First-principles data

Calculations on cubic HfN [Fm-3m] ([110] tensile deformation with full transverse and shear relaxation) with r2SCAN meta-GGA (remark: past the first instability in r2SCAN) yield a strain energy (at 35% tensile strain) of 835.3 meV/atom, a strain energy (at 37.5% tensile strain) of 912.0 meV/atom, a strain energy (at 40% tensile strain) of 988.4 meV/atom, a strain energy (at 42.5% tensile strain) of 1064.0 meV/atom and a strain energy (at 45% tensile strain) of 1138.5 meV/atom. Calculations on a nearest-neighbor Mg(Al)–C(Al) pair in alpha-Al2O3 (charge +3, spin 3/2, about C1 symmetry, nucleus: Mg with 6 O at 1.94 to 2.11 Å, part of the defect, 3.57 Å from the atom with the most spin) with HSE06 hybrid DFT (remark: the ground state is unsure) yield a quadrupole coupling eQVzz/h of ²⁵Mg of 10.6 MHz, a field-gradient asymmetry η of 0.48 and a net spin on the atom (in its Voronoi cell) of 0.000 electrons. With r2SCAN meta-GGA, we obtain for N on P's site next to O on P's site in zinc-blende InP [F-43m] (charge +1, Cs symmetry, local vibrational mode: the highest of 6, mainly a stretch of In-N) (remark: the structure may be metastable in r2SCAN) an isotope shift of the harmonic wavenumber (¹⁵N in place of ¹⁴N at the defect's N) of -15.5 cm-1. With transition-state theory on RPBE//r2SCAN+rVV10, we obtain for the reaction O-Co(C5H5)* + H2S → O-Co(SH)* + CpH (co-reactant's ligand exchange; following O-H* + CoCp2 → O-Co(C5H5)* + CpH; the grafted Co is bonded to one O and one OH of the surface) on α-cristobalite SiO2(101) with single silanols (one OH per surface Si) at 4.9 per nm² (1.63 nm² slab cell) (remark: r2SCAN+rVV10 missed its lab check on barriers; a higher saddle may lie on the way; a spin crossing wasn't calculated; its electronic state is in doubt; the products lie above the transition state; the reference surface isn't in its lowest form) a log10 of the rate of crossing the barrier in s⁻¹ (from the gas at 1 Torr, per free site, 100 °C) of 1.1, a log10 of the rate of crossing the barrier in s⁻¹ (from the gas at 1 Torr, per free site, 200 °C) of 1.1, a log10 of the rate of crossing the barrier in s⁻¹ (from the gas at 1 Torr, per free site, 300 °C) of 1.2 and a log10 of the rate of crossing the barrier in s⁻¹ (from the gas at 1 Torr, per free site, 400 °C) of 1.2. Calculations on Hg(Si) in 4H-SiC [P6_3mc] (4H polytype, charge -1, spin 1/2, on the hexagonal site of Si, about C1 symmetry, nucleus: C with 3 Si at 1.82 to 1.85 Å and 1 Hg at 2.17 Å, 3.51 Å from the atom with the most spin) with PBEsol on HSE06 geometries yield an isotropic ¹³C hyperfine coupling a of 12.8 MHz, an axial ¹³C hyperfine coupling b (A∥ = a + 2b) of 18.1 MHz and a net spin on the atom (in its Voronoi cell) of 0.184 electrons. With r2SCAN meta-GGA, we obtain for an O atom (bonded to 2 Ga and 1 Zn; 3.89 Å from the defect) at interstitial H (charge -1; as H on metal; nearest metals Ga at 1.6 Å, Ga at 2.1 Å, Ga at 2.5 Å, Ga at 3.0 Å and Ga at 3.7 Å) in amorphous Ga-Zn oxide (Ga:Zn = 5:1) (remark: such values missed their lab check; a learned potential made the glass; usually not the lowest form at this charge; includes a lasting rearrangement of the glass) a quadrupole coupling C_Q of ¹⁷O of 4.80 MHz and a field-gradient asymmetry η of 0.62. With ωB97M-V/SMD//B3LYP-D4, we obtain for OH⁻-mediated Si–P bond cleavage in SiF3–PH2 in water, a cluster model of phosphorus-doped silicon (with 3 extra explicit water molecules and 1 M etchant, via an associative route) (remark: this method missed its lab check; no saddle was found, so a constrained structure stands in for it) a Gibbs energy of the first transition state relative to the separated reactants (Si-O forms and H transfer, 25 °C) of 37.0 kJ/mol. With HSE06 on r2SCAN geometries, we obtain for an O atom (bonded to 3 In; 2.92 Å from the defect) at an O vacancy (charge +2; the missing O was bonded to 2 In and 2 Zn; nearest metals Zn at 2.3 Å, In at 2.4 Å, In at 2.4 Å, Zn at 2.7 Å and In at 3.8 Å) in In-Zn-O in the amorphous phase (In:Zn at. ratio 5:1) (remark: such values missed their lab check; a learned potential made the glass; the sign means little, as η is near 1) a quadrupole coupling C_Q of ¹⁷O of -4.94 MHz. With HSE06 hybrid DFT, we obtain for an interstitial O atom near the interface of a Si4O5N2 layer on Si(001) (5.4 Å into the Si from interface 1, bonded to 2 Si at charge 0) (remark: one site in one model) a net spin moment (charge state 0) of 0.00 μB, a length of the O atom's shortest bond, to Si (charge state 0) of 1.620 Å and an intrinsic atomic orbital (IAO) charge of the O atom (charge state 0) of -0.91 e. Calculations on gaseous Sn(OH)(Me-amd) (name: (N,N'-dimethylacetamidinato)(hydroxo)tin) with binary-encounter-Bethe (BEB) theory on G0W0 levels//ωB97X-D3(BJ) (remark: not checked against measurements) yield a total electron-impact ionization cross section at 70 eV of 21.9 Å², a total electron-impact ionization cross section at 100 eV of 21.2 Å², a total electron-impact ionization cross section at 200 eV of 16.8 Å², a total electron-impact ionization cross section at 500 eV of 9.84 Å² and a total electron-impact ionization cross section at 1000 eV of 5.95 Å². Calculations on B diffusion along the Σ19 (116)[1-10] symmetric tilt grain boundary in bcc Mo with RPBE (remark: the same calculation in r2SCAN missed its lab check) yield an activation energy including any defect formation (along [1-10]) of 1.29 eV. Calculations on the band of the bend of OH bonded to two La (mixed with the bend of OH bonded to three La; the 2nd highest in wavenumber of 3 such; one mode per cell) at the reacting site before the step O-H* + MoO2Cl2 → O-MoO2Cl* + HCl on hydroxylated hexagonal La2O3(0001), with 10.0 OH per nm² (1.2 nm² cell) with r2SCAN+rVV10 (remark: one of several forms of this termination) yield a share of the named motion in the band of 50 %. Calculations on migration of the In(Ag)–V(Ag) pair in Ag (path: the lowest for long-range travel) with r2SCAN meta-GGA (remark: a rival form or path lies close; the same calculation in PBEsol missed its lab check) yield a migration volume (positive if pressure raises the barrier) of 3.1 Å³, a slope of the migration barrier with tensile biaxial strain in the (111) plane (minimum over orientations) of -26 meV/%, a slope of the migration barrier with tensile biaxial strain in the (111) plane (maximum over orientations) of -18 meV/%, a slope of the migration barrier with tensile strain under uniaxial stress along [100] (minimum over orientations) of -54 meV/% and a slope of the migration barrier with tensile strain under uniaxial stress along [100] (maximum over orientations) of 23 meV/%. With DFT (PBEsol), we obtain for the polar Pca2₁ phase of HfO2 with 6.25 cat.% Y and compensating vacancies on 1.56% of O sites (epitaxially strained to the (111) plane of the polar phase at +1% biaxial strain, in its own lowest-energy orientation, single Hf30Y2O63 SQS) (remark: not checked against measurements) an energy relative to the polar Pca21 film of 0.0 meV per formula unit. Calculations on one HF molecule in SiOₓ glass (x = 1.75, simulated as Si40O70) (at one cell's bottleneck, in a ring of 8 Si and 7 O atoms, centred 2.09 Å from the nearest atom of the undisturbed glass, closest contact H to O 1.57 Å) with transition-state theory on r2SCAN+rVV10 (remark: not checked against measurements; the glass is a bond-switching model; may hold only below about 10^3 Pa; one of the path's saddles is unconfirmed, so the barrier may be too low; uncertain by an order of magnitude or more; a real film may be far more permeable) yield a log10 of the permeability in mol/(m s Pa) (that cell's, dilute gas, 25 °C) of -18.8. Calculations on Pt on Ga's site in zinc-blende GaP [F-43m] (net spin 0 μB at charge -1 and 1 μB at charge -2) with HISS (remark: the spin is unsure; a lower electronic state was found; the carrier changes its orbital on the way; such barriers missed their lab check, and real ones can be far lower) yield a classical capture barrier from the configuration-coordinate curves (electron capture at charge -1) of 0.71 eV and a Marcus capture barrier (electron capture at charge -1) of 0.28 eV.